Computed values

tetragonal MgLa3Y2 (space group P4/mmm, tetragonal), uniaxial [110] strain of -1.5% by MACE-MPA-0 (machine-learned potential) -> volume 33.8 Å3/atom
rhombohedral Sc2MgO4 (space group R3m, rhombohedral) by HSE06 -> volume 12.2 Å3/atom